According to r2SCAN+U, TlBi2NiO6 (R3, no. 146) has a site moments (Ni) of 1.73 μB. At the r²SCAN level, RbBe2PuF8 (R32, no. 155) shows a net magnetic moment of 0.42 μB/atom. At the r2SCAN+rVV10 level, ThSiBr (P-3m1) shows a states at Fermi level with spin-orbit coupling of 0.26 per eV per atom. According to r2SCAN+rVV10, CaYAgTe2S (Cmcm, no. 63) has a calculated least direct gap of 1.43 eV and a calculated band gap with spin-orbit coupling of 0.94 eV. According to HSE06, Sn4Te3S (Pmn2_1, no. 31) has a calculated band gap of 0.29 eV. According to r²SCAN, La2PdPtZn4 (Amm2, no. 38) has an electrons per atom (filled shells, Pt 5d) of 9.1, a band centre from the Fermi level (filled shells, Pt 5d) of -3.53 eV, an electrons per atom (filled shells, Zn 3d) of 10 and a band centre from the Fermi level (filled shells, Zn 3d) of -7.32 eV. At the r2SCAN+rVV10 level, ScTeSe4 (C2/m) shows a mean interband ε2 from 800 to 2500 nm of 7.5. According to r2SCAN+U, Tl2UI4Br2 (C2/m, no. 12) has an electron mass (at 15° from a) of 4.0 m_e, an electron mass (along b) of 10 m_e and an electron mass (at 15° from the normal to the ab plane) of 17 m_e. According to r²SCAN, ErZn2 (Imma, no. 74) has a volume of 19.1 Å³/atom. According to r²SCAN, BaHfRuO6 (P312, no. 149) has a quadrupole coupling size (Hf) of 1069 MHz, a highest NQR line (Hf) of 229 MHz, a field gradient Vzz (Ru) of -12.7 ×10²¹ V/m², a field gradient's asymmetry (Ru) of 0.07, a quadrupole coupling size (Ru) of 141 MHz and a highest NQR line (Ru) of 42.2 MHz. At the r2SCAN+rVV10 level, RbErP2Se7 (C2, no. 5) shows a nearest neighbours (P–Se) of 2.18 Å, a nearest neighbours (Er–Se) of 2.80 Å and a nearest neighbours (Rb–Se) of 3.47 Å. At the r2SCAN+U level, Rb3Mn2PaO8 (C2, no. 5) shows a sizes of spin moments (with spin-orbit coupling, Mn) of 2.32 μB and a net spin moment (with spin-orbit coupling) of 6.00 μB per formula unit.